DFT results

r²SCAN predicts that ZrBeC [P-6m2] has a density of 5.97 g cm⁻³, an energy above the convex hull of competing phases of 39 meV/atom, a cohesion energy of 6.37 eV/atom and a density of states at the Fermi level of 0.05 per eV per atom.
r²SCAN predicts that Ni5Be2H2 [I4/mmm] has a magnetic moment per atom of 0.00 μB/atom.
r²SCAN gives Y2ZnN2S [P63/mmc] a magnetic moment per atom of 0.00 μB/atom.
phonons at Γ and the response to a field (r2SCAN) predicts that La$_2$AsH$_3$ [P-3m1] (temperature: 300, bands: hse06, carriers: holes, doping: 19) has an AMSET input static dielectric constant ε$_0$ of 27.1 and an effective phonon energy for polar optical scattering of 58 meV.
r2SCAN+rVV10 gives the lanthanum nickel zinc germanide LaNiZnGe$_2$ [I-4m2] a density of 7.55 g cm⁻³, an energy above the convex hull of competing phases of 56 meV/atom, a cohesion energy of 4.45 eV/atom and a density of states at the Fermi level of 0.28 per eV per atom.
r²SCAN predicts that LiTaOF$_4$ [P4/n] has a density of 5.01 g cm⁻³, an energy above the convex hull of competing phases of 12 meV/atom and a cohesion energy of 5.65 eV/atom.
r²SCAN predicts that Sc$_2$CuBe intermetallic [Fm-3m] has a mean atomic volume of 16.6 Å³ per atom.
HSE predicts that the lithium aluminum tin arsenide LiAlSn$_2$As$_4$ [I-4] has a calculated minimum vertical gap between the valence and conduction bands of 1.35 eV.
r2SCAN+rVV10 predicts that MoAsTe [P6$_3$/mmc] has an E$_f$ of -0.28 eV/atom.
r²SCAN predicts that the vanadium phosphide VP$_2$ [C2/m] has a density of 4.59 g cm⁻³, an energy above the convex hull of competing phases of -4 meV/atom, a cohesion energy of 4.47 eV/atom and a density of states at the Fermi level of 0.11 per eV per atom. As measured, it has a density of 4.557 g/cm³ (X-ray).
r²SCAN gives BaCaZnP2 [Cmc21] a mean atomic volume of 24.9 Å³ per atom.
r²SCAN gives the thallium copper zirconium selenide Tl$_2$Cu$_2$ZrSe$_4$ [C2/m] an E$_f$ of -0.79 eV/atom.